First-principles data

| Formula | Case | Functional | Vibrational frequency of C in the fixed host (lower of two modes across the path) [cm⁻¹] | Vibrational frequency of C in the fixed host (higher of two modes across the path) [cm⁻¹] |
|---|---|---|---|---|
| activated complex for carbon diffusion into the (100) face of tungsten | C coverage 1.2 atoms/nm², between the most stable surface site and the most stable subsurface site up to 2.15 Å deep | rev-vdW-DF2 | 270 | 796 |